First-principles data

Calculations on tetragonal (P42/nmc) Hf0.5Zr0.5O2 with Ce on 12.5% of the cation sites (clamped to the polar phase's (001) plane at 0% biaxial strain, in its own lowest orientation, one quasi-random Hf14Zr14Ce4O64 cell) with r2SCAN+rVV10 yield a mean atomic charge of Zr from Bader analysis of 2.69 e.